Simulation summary

transition-state theory on HSE06-D3(BJ)//r2SCAN+rVV10 run on a-HfO₂ with a surface OH coverage of 6.7 per nm², reaction C3H7O* + H* → iPrOH at a full inhibitor layer of isopropanol (bound by iPrOH + OH* → C3H7O* + H2O; 5.0 per nm²), in-plane cell area 1.19 nm² (remark: r2SCAN+rVV10 missed its lab check on layers' densities and losses; one patch of a glass that a learned potential made) finished: Arrhenius activation energy of the forward reaction at 250 °C = 0.50 eV, log10(k_f/s⁻¹) at 250 °C = 8.5, log10 of the rate constant of the reverse reaction in s⁻¹ at 250 °C = 9.9, Arrhenius activation energy for product desorption into the gas phase at 250 °C = 0.85 eV, base-10 logarithm of the product desorption rate constant in s⁻¹ at 250 °C = 9.4
r2SCAN+rVV10 run on clean (110) surface of RuAl, surface Ru atom (bonded to 6 Al and 4 Ru, and to F of the adsorbate; level with the adsorbate-free surface's top heavy atom) beside adsorbed atomic F, adsorbate coverage of 1.00 per nm² finished: shortest Ru–Al bond length = 2.51 Å, largest bonded Ru–Al distance = 2.76 Å, d_min(Ru–Ru) = 2.84 Å, upper end of the Ru–Ru bond-length range = 3.04 Å, surface–adsorbate Ru–F bond length = 2.41 Å
RPBE//r2SCAN+rVV10 run on bare silicon (001) wafer surface, 2×1 reconstructed, reaction GeH4(g) → GeH3* + H* (dissociative adsorption) at neighbouring atoms of two dimers in one row (bare Ge and bare Ge), in-plane supercell area 2.36 nm² (remark: not checked against measurements) finished: pre-reaction adsorption energy, negative when bound = 0.07 eV
optB88-vdW//rev-vdW-DF2 run on reaction Al(CH3CH(CH2)CH3)2* → Al(CH3CH(CH2)CH3)* + CH3CH(CH2)CH3* on Al-terminated Al3Ti(110) (remark: this method puts whole depositions too far uphill) finished: Δ_rE for separately adsorbed species = 0.02 eV
ωB97M-V/SMD//B3LYP-D4 run on aqueous cleavage of the Sb-O bond of Sb(OH)2-OSb(OH)2 (a cluster model of the native oxide of a III-V compound of Sb) by water, in neat water with 3 additional explicit waters, associative route (remark: this method missed its lab check; no saddle was found, so a constrained structure stands in for it) finished: ΔE_elec of TS4 (Sb–O cleavage) vs. separated reactants = -25.2 kJ/mol
transition-state theory with Eckart tunneling on ωB97M-V//ωB97X-D3(BJ) run on the gas-phase ligand exchange BBr3 + SiH2Cl2 → BBr2Cl + SiH2BrCl (remark: not checked against measurements) finished: log10 P_rxn (per collision, T = 100 °C, high-pressure limit) = -20.5, log10 P_rxn (per collision, T = 200 °C, high-pressure limit) = -17.3, log10 P_rxn (per collision, T = 300 °C, high-pressure limit) = -15.2, log10 P_rxn (per collision, T = 400 °C, high-pressure limit) = -13.7
r2SCAN with a full core hole run on amorphous In-Zn-O with In:Zn = 1:1, O atom (neighbours Zn at 1.91 Å (which has 4 O), Zn at 1.95 Å (4 O), In at 2.09 Å (6 O)), non-defective cell, melt-quench realization 2, spectrum broadened by 1 eV, photon energies calibrated using the experimental ZnO peak (remark: such values missed their lab check; a learned potential made the glass) finished: photon energy at which the O K-edge absorption cross section first reaches 0.25 Mb = 531.27 eV, centroid energy of the O K-edge absorption spectrum between 528 and 548 eV = 538.46 eV, location of the 1st of 3 maxima in the O K-edge absorption cross-section = 533.3 eV, absorption peak position E_peak at the O K edge (peak 2 of 3) = 537.4 eV, E_peak (O K-edge absorption, peak 3 of 3) = 546.9 eV
LAK with a full core hole on r2SCAN geometries run on glassy InGaZnO₄, O atom (neighbours Ga at 1.92 Å (which has 6 O), In at 2.10 Å (6 O), In at 2.12 Å (6 O)), non-defective cell, melt-quench realization 6, spectrum broadened by 1 eV, photon energies calibrated using the experimental ZnO peak (remark: such values missed their lab check; a learned potential made the glass) finished: photon energy at which the O K-edge absorption cross section first reaches 0.25 Mb = 531.73 eV, centroid energy of the O K-edge absorption spectrum between 528 and 548 eV = 538.42 eV, location of the 1st of 2 maxima in the O K-edge absorption cross-section = 533.6 eV, absorption peak position E_peak at the O K edge (peak 2 of 2) = 538.5 eV
PBEsol ΔSCF on r2SCAN+rVV10 geometries run on ruthenium (0001) bearing a complete H adlayer in the fcc positions, C atom (in C4H9O; bonded to 3 H and C) of reacted butanal (turned into C4H9O (with H from the slab, on Ru)), adsorbate coverage of 0.99 per nm² (remark: its lab check passed, but had no case like this; other products may be lower; the hole is probably overscreened in this small cell) finished: C 1s binding energy (referenced to the Fermi level, calibrated to one measured line) = 284.76 eV
r2SCAN+rVV10 run on perovskite SrHfO3, (001) film at +2% biaxial strain, space group Pnma (remark: not checked against measurements) finished: mean distance between strontium and its coordinating neighbours = 2.728 Å, shortest Sr bond length = 2.542 Å, CN_eff(Sr) = 8.4, Δr_max(Sr) from the ideal site = 0.13 Å, mean distance between hafnium and its coordinating neighbours = 2.092 Å, shortest Hf bond length = 2.062 Å
harmonic transition-state theory on RPBE//rev-vdW-DF2 run on surface reaction MoO₂Br₂_ads → MoOBr₂_ads + O_ads on Mo(110) with 10.7 × 10¹⁴ cm⁻² of preadsorbed O, slab cell with a surface area of 1.12 nm² (remark: the layer has a lower arrangement that the search missed; the saddle has no imaginary mode on a rigid slab; the layer rearranges into a higher form than its reference, and a lower one may exist; an earlier saddle may be higher; may be too fast, as any rise to the separated fragments isn't counted) finished: common logarithm of the reaction probability per surface collision from the gas phase at 300 °C, layer blocking not included = -7.6
HSE06 on r2SCAN+rVV10 geometries run on Y_Al at the 180° (213̄0) domain wall in wurtzite AlN, defect of charge 0, one per 81 Å² of domain wall, -2% biaxial strain at right angles to the polar axis, IDB* advancing by moving its pre-existing kinks (one every 2½ cells) (remark: not checked against measurements; a deeper place may be missing) finished: E_b to the domain wall (positive if attractive) = 0.071 eV